WMo3S8 [Pmm2], Ta substituting for Mo (site 3 of 3), 1 in 6; DFT-PBE (remark: doubtful: it includes the strain energy of another functional's geometry); substitution energy: -0.70 eV
SnGe₂Si₃N₈ [Pm, No. 6]; DFT (r2SCAN); bulk modulus: 174 GPa
Li2IrReO6 [R-3], neutral Li vacancy, 40-atom cell; DFT-PBE; mean outward shift of the defect site's first shell of neighbours: 0.111 Å; largest shift of a host atom: 0.128 Å
Zn₂CdMg₂S₅ [R3m, No. 160], (112̄0) surface, slab thickness = 3.9 Å; DFT-PBEsol; ionization potential: 6.15 eV